Simulation summary

Within HISS, a single oxygen vacancy near the interface between (100)-oriented orthorhombic Hf0.5Zr0.5O2 and the amorphous SiO2 beneath it (distance from interface 2 into o-Hf0.5Zr0.5O2: 3.0 Å, site bonded to 2 hafnium and 1 zirconium atoms) (remark: one site in one model; shallow levels aren't counted) is found to have a favored charge state at EF = EV of orthorhombic Hf0.5Zr0.5O2 of 2 e and a favored charge state at EF = EC of orthorhombic Hf0.5Zr0.5O2 of 0.00 e.